Calculated properties

Crystal	Space group	Method	Result
chalcopyrite-type CuPN2	-	r²SCAN	density 5.32 g/cm³; energy above competing phases 16 meV/atom; cohesive energy 4.48 eV/atom
K2PbO2F2	I4/mmm	r²SCAN+rVV10	density 5.00 g/cm³; energy above competing phases 87 meV/atom; cohesive energy 3.82 eV/atom
PbMgBr4	I41/a	r²SCAN+rVV10	density 5.04 g/cm³; energy above competing phases 59 meV/atom; cohesive energy 3.13 eV/atom
C15b ZrNi5	-	r²SCAN	density 8.70 g/cm³; cohesive energy 5.13 eV/atom; states at Fermi level 0.68 per eV per atom